DFT (PBE) run on Bi2PbZrO6 (Pmm2) finished: directionally averaged hole effective mass (harmonic mean) = 1.128 mₑ
DFT (PBE) run on MgCdSn2O6 (R3) finished: directionally averaged hole effective mass (harmonic mean) = 2.366 mₑ, Voigt–Reuss–Hill shear modulus = 56.50 GPa, Hill-averaged Young's modulus = 148.3 GPa, C11 = 256.0 GPa, C12 = 119.4 GPa
WC run on SnWS5 (C2) (remark: doubtful: the gap is so narrow that the bands may be inverted) finished: directionally averaged hole effective mass (harmonic mean) = 0.224 mₑ
DFT-LDA run on CsRbLiInCl6 (F-43m) (remark: doubtful) finished: directionally averaged hole effective mass (harmonic mean) = 1.158 mₑ
DFT (PBEsol) run on HfSi2N4 (Imma) (remark: doubtful) finished: directionally averaged hole effective mass (harmonic mean) = 0.672 mₑ
DFT (PBE) run on SnGe5N8 (F-43m), uniaxial ε_[001] = +1.6%, ε⊥ = 0 (remark: doubtful) finished: directionally averaged hole effective mass (harmonic mean) = 0.960 mₑ
DFT (PBE) run on Al3PAsSb (Cm) (remark: doubtful) finished: directionally averaged hole effective mass (harmonic mean) = 0.417 mₑ
LDA+U run on ZnSnO2 (P4mm) (remark: doubtful) finished: directionally averaged hole effective mass (harmonic mean) = 1.073 mₑ
BLYP+D3(BJ) run on Ga2SeS (P6_3mc), biaxial ε∥ = -0.5%, (0001) plane finished: directionally averaged hole effective mass (harmonic mean) = 0.241 mₑ, total energy per atom referenced to zero strain = 0.406 meV per atom, average in-plane stress (tensile positive) = -0.551 GPa
rSCAN run on Ga2AlN3 (I-4m2) finished: directionally averaged hole effective mass (harmonic mean) = 0.517 mₑ
DFT (PBE) run on GeSi2O6 (C2), -0.8% uniaxial strain along [001] (remark: doubtful) finished: directionally averaged hole effective mass (harmonic mean) = 3.402 mₑ
DFT (PBEsol) run on CdZnW2O8 (P2), biaxial ε∥ = +1.5%, (100) plane (remark: doubtful) finished: directionally averaged hole effective mass (harmonic mean) = 1.105 mₑ
DFT (PBE) run on In3Li5O4 (Pm) finished: directionally averaged hole effective mass (harmonic mean) = 0.692 mₑ
DFT (PBE) run on GeSc2Se2Te2 (I-4m2), biaxial ε∥ = -1.2%, (001) plane finished: directionally averaged hole effective mass (harmonic mean) = 0.231 mₑ, total energy per atom referenced to zero strain = 3.454 meV per atom, average in-plane stress (tensile positive) = -1.741 GPa
DFT (PBE) run on orthorhombic tridymite (SiO2) (C2221), +2% uniaxial strain along [010] (remark: doubtful) finished: directionally averaged hole effective mass (harmonic mean) = 2.748 mₑ
DFT-LDA run on W2Mo2Se3Te5 (P3m1), uniaxial ε_[0001] = +2%, ε⊥ = 0 finished: directionally averaged hole effective mass (harmonic mean) = 0.735 mₑ